Computed values

Be4 Se3 Te1 (I-42m, no. 121) by DFT (r2SCAN) -> ΔEf -0.79 eV per atom
Co1 Mn8 Ni1 Pt6 (Ama2, no. 40) by DFT (r2SCAN) (remark: the magnetic order is undecided) -> maximum local moment m_max 4.00 Bohr magnetons, saturation magnetic polarisation Js 0.01 T, magnitude of the spin polarisation P at the Fermi energy 6 %, E(lowest non-FM order) − E(FM) -61 meV per magnetic atom
La1 O9 Sb1 W2 (C2/c, no. 15) by DD-r2SCANH with spin-orbit coupling -> Eg^dir − Eg (DD-r2SCANH) 0.05 eV
FeNiP (P-62m) by DFT (r2SCAN) -> shear modulus of elasticity 78 GPa, Young's modulus (Y) 203 GPa
Ga3 Pt2 (P-3m1, no. 164), Vac_{Pt}[0] center by DFT (r2SCAN) -> change in net magnetic moment per vacancy 0.00 Bohr magnetons
Ba1 Ce1 Pd2 (Pmmn, no. 59) by DFT (r2SCAN) -> ρ 7.28 g/cm^3, E_compound − E_competing phases 15 meV per atom, atomization energy per atom 4.21 eV per atom, DOS(EF) 0.78 per eV per atom
GdBi15Te15Se16S (P1) by r2SCAN+rVV10 -> ρ 7.22 g/cm^3, E_compound − E_competing phases 67 meV per atom, atomization energy per atom 2.99 eV per atom
Ca15 O16 Os1 (Cmcm, no. 63) by DFT (r2SCAN) -> volume 13.4 Å³/atom
brannerite-type MgV2O6 (C2/m, no. 12) by DFT (r2SCAN) -> ΔEf -2.66 eV per atom; vs lab value: formation enthalpy -526.19 kcal/mol (298 K)
Se3 Si1 Tl2 (P-1, no. 2) by r2SCAN+rVV10 -> weighted surface energy of the Wulff shape 0.24 J/m², largest {hkl} Wulff area fraction 25 %, equilibrium crystal shape (ECS) flatness 1.59, elongation ratio of the Wulff shape 1.3, sphericity of the Wulff shape 0.82, nanoparticle formation energy (size 5 nm) -0.486 eV per atom
O6 Te2 Zr1 (P21/c, no. 14) by DD-r2SCANH with spin-orbit coupling -> calculated Eg 6.12 eV
Bi2 Rh3 Sn1 (P6/mmm, no. 191) by r2SCAN+rVV10 -> K0 131 GPa